Simulation summary

Compound  System  Functional  Remark  Result
monoclinic ZrO2, space group P21/c, with Ti substituted on 12.5% of the cation sublattice  coherent with the (001) plane of the polar phase at 0% biaxial strain, in its own most stable orientation, one SQS supercell (Zr28Ti4O64)  r2SCAN+rVV10  -  ECN of Ti 6.0; mean bond length at Ti sites 2.019 Å; ECN of Zr 6.7; mean bond length at Zr sites 2.138 Å; ECN of O 3.4; mean bond length at O sites 2.122 Å
polar o-Hf0.5Zr0.5O2 with 6.25% of the cations replaced by Ti  coherent with the (001) plane of the polar phase at +3% biaxial strain, in its own most stable orientation, one SQS supercell (Hf15Zr15Ti2O64)  r2SCAN+rVV10  -  ECN of Ti 5.4; mean bond length at Ti sites 1.977 Å; ECN of Hf 6.3; mean bond length at Hf sites 2.126 Å; ECN of Zr 6.4; mean bond length at Zr sites 2.146 Å
rutile TiO2 with 2 Al for Ti and 1 O vacancy in 8 formula units  lowest arrangement found, (110) film clamped to the lattice of IrO2, space group Cm  r2SCAN+rVV10  not checked against measurements  ECoN(Ti) 4.8; maximum Ti displacement from the ideal position 0.43 Å; maximum O displacement from the ideal position 0.29 Å
Ga-doped rutile TiO2 with 2 Ga replacing Ti and 1 O vacancy per 8 formula units  epitaxial (110) film at a biaxial strain of +2%, most stable of the arrangements tested, P1 structure  r2SCAN+rVV10  not checked against measurements; for one orientation of the dopants  ECoN(Ti) 5.4; maximum Ti displacement from the ideal position 0.30 Å; maximum O displacement from the ideal position 0.29 Å
perovskite polymorph of PbTiO3  (001) epilayer with -2% biaxial strain, sp. gr. P4mm  r2SCAN+rVV10  not checked against measurements  ECoN(Ti) 4.9; maximum Ti displacement from the ideal position 0.31 Å; maximum O displacement from the ideal position 0.02 Å
polar orthorhombic (Pca21) ZrO2 with Ti on 6.25% of the cation sites  (111) film at -3% biaxial strain, one quasi-random Zr30Ti2O64 cell  r2SCAN+rVV10  -  ECN of Ti 6.2; mean bond length at Ti sites 2.012 Å; ECN of Zr 6.7; mean bond length at Zr sites 2.122 Å; ECN of O 3.4; mean bond length at O sites 2.112 Å
perovskite CaTiO3 with 2 N for O and 1 O vacancy in 8 formula units  lowest arrangement found, stress-free, space group P1  r2SCAN+rVV10  not checked against measurements  ECoN(Ti) 5.6; maximum Ti displacement from the ideal position 0.18 Å; maximum O displacement from the ideal position 0.59 Å; maximum N displacement from the ideal position 0.46 Å
Ba-doped rutile TiO2 with 1 Ba replacing Ti and 1 O vacancy per 12 formula units  most favorable arrangement found, P1 symmetry, no external stress  r2SCAN+rVV10  not checked against measurements; the rutile cell is probably only metastable; the rutile cell is partly reconstructed; the rutile cell can't hold a distortion that may lower it  ECoN(Ti) 5.1; maximum Ti displacement from the ideal position 0.54 Å; maximum O displacement from the ideal position 0.28 Å
polar orthorhombic (Pca21) HfO2 with Ti on 6.25% of the cation sites  (111) film at -1% biaxial strain, one quasi-random Hf30Ti2O64 cell  r2SCAN+rVV10  -  ECN of Ti 6.2; mean bond length at Ti sites 2.024 Å; ECN of Hf 6.8; mean bond length at Hf sites 2.122 Å; ECN of O 3.4; mean bond length at O sites 2.113 Å
Sr2TiO4 (Ruddlesden-Popper)  fully optimized at 0 GPa, I4/mmm space group  r2SCAN+rVV10  not checked against measurements  ECoN(Ti) 6; maximum Ti displacement from the ideal position 0.00 Å; maximum O displacement from the ideal position 0.04 Å
monoclinic (P21/c) Hf0.5Zr0.5O2 where Gd and Ti occupy 12.5% and 6.25% of the cation sites and compensating vacancies occupy 3.12% of the O sites  fully relaxed Hf13Zr13Gd4Ti2O62 supercell, one special quasi-random structure  r2SCAN+rVV10  -  ECN of Ti 5.3; mean bond length at Ti sites 1.955 Å; ECN of O 3.3; mean bond length at O sites 2.126 Å
monoclinic HfO2, space group P21/c, with Ti substituted on 12.5% of the cation sublattice  coherent with the (001) plane of the polar phase at -2% biaxial strain, in its own most stable orientation, one SQS supercell (Hf28Ti4O64)  r2SCAN+rVV10  -  ECN of Ti 6.0; mean bond length at Ti sites 2.003 Å; ECN of Hf 6.7; mean bond length at Hf sites 2.104 Å; ECN of O 3.4; mean bond length at O sites 2.090 Å
monoclinic HfO2, space group P21/c, with Ti substituted on 18.8% of the cation sublattice  fully relaxed Hf26Ti6O64 supercell, one special quasi-random structure  r2SCAN+rVV10  -  ECN of Ti 5.8; mean bond length at Ti sites 2.001 Å; ECN of Hf 6.7; mean bond length at Hf sites 2.119 Å; ECN of O 3.4; mean bond length at O sites 2.097 Å
perovskite polymorph of SrTiO3  (110) film clamped to the lattice of LaNiO3, space group Imm2  r2SCAN+rVV10  not checked against measurements  ECoN(Ti) 6; maximum Ti displacement from the ideal position 0.02 Å; maximum O displacement from the ideal position 0.22 Å
Ruddlesden-Popper Sr4Ti3O10 with 1 Al for Ti and 1 Nb for Ti in 2 formula units  lowest arrangement found, stress-free, space group Cmmm  r2SCAN+rVV10  not checked against measurements  ECoN(Ti) 6; maximum Ti displacement from the ideal position 0.10 Å; average distance from Al to its bonded neighbors 1.918 Å; minimum first-shell bond length R_min of Al 1.907 Å; ECoN(Al) 6; maximum Al displacement from the ideal position 0.00 Å
perovskite polymorph of SrTiO3  (110) thin film, +2% in-plane biaxial strain, Cc symmetry  r2SCAN+rVV10  not checked against measurements  ECoN(Ti) 5.6; maximum Ti displacement from the ideal position 0.14 Å; maximum O displacement from the ideal position 0.13 Å
Sr-deficient SrTiO3 perovskite (1 Sr vacancy and 2 H on interstitial sites per 4 f.u.)  minimum-energy configuration among those examined, no residual stress, sp. gr. Cm  r2SCAN+rVV10  not checked against measurements  ECoN(Ti) 5.2; maximum Ti displacement from the ideal position 0.22 Å; maximum O displacement from the ideal position 0.39 Å; average distance from H to its bonded neighbors 0.967 Å; minimum first-shell bond length R_min of H 0.967 Å; ECoN(H) 1
Sr5Ti4O13 (Ruddlesden-Popper)  (001) film at -0.5% biaxial strain, space group Ccce  r2SCAN+rVV10  not checked against measurements  ECoN(Ti) 6; maximum Ti displacement from the ideal position 0.05 Å; maximum O displacement from the ideal position 0.15 Å
rutile cell of 8 TiO2 formula units in which germanium replaces 5 of the titanium atoms  one quasi-random cell, stress-free, space group Immm  r2SCAN+rVV10  not checked against measurements  ECoN(Ti) 6; maximum Ti displacement from the ideal position 0.00 Å; maximum O displacement from the ideal position 0.05 Å
rutile cell of 8 TiO2 formula units in which tin replaces 5 of the titanium atoms  one quasi-random cell, stress-free, space group Imm2  r2SCAN+rVV10  not checked against measurements  ECoN(Ti) 5.8; maximum Ti displacement from the ideal position 0.13 Å; maximum O displacement from the ideal position 0.09 Å
anatase-phase TiO2/ZrO2 superlattice with (100) interfaces  layers alternately 1 and 1 cation planes thick, unstressed cell, SG P21/m  r2SCAN+rVV10  not checked against measurements  ECoN(Ti) 5.6; maximum Ti displacement from the ideal position 0.16 Å; maximum O displacement from the ideal position 0.41 Å
perovskite (SrTiO3)_8 containing 5 substitutional Sn at Ti positions  P1, one SQS, σij = 0  r2SCAN+rVV10  not checked against measurements; its symmetry isn't settled  ECoN(Ti) 5.7; maximum Ti displacement from the ideal position 0.11 Å; average distance from Sn to its bonded neighbors 2.045 Å; minimum first-shell bond length R_min of Sn 2.021 Å; ECoN(Sn) 6; maximum Sn displacement from the ideal position 0.02 Å
wurtzite Al0.67Sc0.33N with 2.08% Zn and 2.08% Ti on the cation sublattice  fully relaxed Al30Sc16TiZnN48 supercell, one special quasi-random structure  r2SCAN+rVV10  -  ECN of Ti 4.0; mean bond length at Ti sites 1.947 Å; ECN of N 3.8; mean bond length at N sites 1.948 Å
rutile TiO2 with 4 In_Ti and 2 V_O per 8-f.u. cell  lowest arrangement found, stress-free, space group Imma  r2SCAN+rVV10  not checked against measurements; the rutile cell is probably only metastable  ECoN(Ti) 4.5; maximum Ti displacement from the ideal position 0.22 Å; maximum O displacement from the ideal position 0.28 Å
Al-doped rutile TiO2 with 2 Al replacing Ti and 1 O vacancy per 16 formula units  lowest arrangement found, (110) film at -2% biaxial strain, space group Fmm2  r2SCAN+rVV10  not checked against measurements; the rutile cell can't hold a distortion that may lower it; for one orientation of the dopants  ECoN(Ti) 5.5; maximum Ti displacement from the ideal position 0.42 Å; maximum O displacement from the ideal position 0.19 Å
rutile TiO2 with 1 Al for Ti and 1 F for O in 8 formula units  lowest arrangement found, stress-free, space group Cm  r2SCAN+rVV10  not checked against measurements  ECoN(Ti) 5.7; maximum Ti displacement from the ideal position 0.22 Å; maximum O displacement from the ideal position 0.08 Å; maximum F displacement from the ideal position 0.09 Å
rutile TiO2 with 2 Zn_Ti and 2 V_O per 8-f.u. cell  most favorable arrangement found, P1 symmetry, no external stress  r2SCAN+rVV10  not checked against measurements; the rutile cell is probably only metastable  ECoN(Ti) 5; maximum Ti displacement from the ideal position 0.32 Å; maximum O displacement from the ideal position 0.56 Å
perovskite-type SrTiO3 incorporating 1 In on the Ti sublattice and 1 H in the interstices per 4 formula units  most favorable arrangement found, P1 symmetry, no external stress  r2SCAN+rVV10  not checked against measurements  ECoN(Ti) 5.5; maximum Ti displacement from the ideal position 0.22 Å; average distance from In to its bonded neighbors 2.148 Å; minimum first-shell bond length R_min of In 2.126 Å; ECoN(In) 6; maximum In displacement from the ideal position 0.06 Å
SrTiO3 perovskite (1 Ca_Ti + 1 O vacancy per 8 f.u.)  most favorable arrangement found, P1 symmetry, no external stress  r2SCAN+rVV10  not checked against measurements  ECoN(Ti) 5.5; maximum Ti displacement from the ideal position 0.18 Å; average distance from Ca to its bonded neighbors 2.152 Å; minimum first-shell bond length R_min of Ca 2.143 Å; ECoN(Ca) 5; maximum Ca displacement from the ideal position 0.10 Å
Al-doped rutile TiO2 with 2 Al replacing Ti and 1 O vacancy per 16 formula units  lowest-energy arrangement considered, (101) film with in-plane lattice parameters fixed to those of MoO2, SG P1  r2SCAN+rVV10  not checked against measurements; the rutile cell can't hold a distortion that may lower it; for one orientation of the dopants  ECoN(Ti) 5.1; maximum Ti displacement from the ideal position 0.45 Å; maximum O displacement from the ideal position 0.18 Å
monoclinic (P21/c) Hf0.5Zr0.5O2 where La and Ti occupy 12.5% and 6.25% of the cation sites and compensating vacancies occupy 3.12% of the O sites  fully relaxed Hf13Zr13La4Ti2O62 supercell, one special quasi-random structure  r2SCAN+rVV10  -  ECN of Ti 5.3; mean bond length at Ti sites 1.969 Å; ECN of O 3.2; mean bond length at O sites 2.129 Å
perovskite (CaTiO3)_8 containing 1 substitutional Hf at Ti positions  zero-stress equilibrium geometry, P1 symmetry  r2SCAN+rVV10  not checked against measurements  ECoN(Ti) 5.9; maximum Ti displacement from the ideal position 0.10 Å; average distance from Hf to its bonded neighbors 2.049 Å; minimum first-shell bond length R_min of Hf 2.046 Å; ECoN(Hf) 6; maximum Hf displacement from the ideal position 0.01 Å